1. hexagonal PtRh5 (P-62m), lattice fixed to that of Pd5Pt: PBEsol elastic constant C33 307.0 GPa, elastic constant C44 53.51 GPa, Poisson's ratio (Hill average) 0.317, longitudinal speed of sound in a polycrystal 4.931 km/s, transverse speed of sound in a polycrystal 2.551 km/s, elastic Debye temperature 347.2 K